First-principles data

vacant O site near the interface of SiO$_2$ on both polar faces of GaN, 3.0 Å into the amorphous SiO2 from interface 1, the Ga face, (0001), of GaN against SiO2, total charge 0, reaction: among the atoms of Si-Si + a free H atom, a step that breaks Ga-O and forms Si-H; DFT-r2SCAN (remark: one path at one site in one model; a more direct path may be much lower; a doubtful saddle; no saddle lies above both ends; not checked against measurements); energy of the transition state relative to the neutral site alone and a free H atom: -1.24 eV